First-principles data

[DFT (r2SCAN)] hexagonal ZrNiAuAl intermetallic [#186]: aluminum 3p occupation number per atom = 2.6, occupied Al 3p band centre relative to E_F = -3.34 eV
[DFT (r2SCAN)] SrTiSi2O7 [C2]: magnitude of C_Q(Ti) = 30.9 MHz, highest-frequency Ti NQR line = 6.61 MHz, V_zz at the Si nucleus = -3.10 ×10²¹ V/m², (V_xx − V_yy)/V_zz at the Si site = 0.69
[DFT (r2SCAN)] rhombohedral Rb2Ti(BO3)2 [#166]: effective mass of holes in the a–b plane = 1.1 m_e
[DFT (r2SCAN)] hexagonal nickel phosphide (Ni5P2) [#185]: density of states at the Fermi level = 0.38 per eV per atom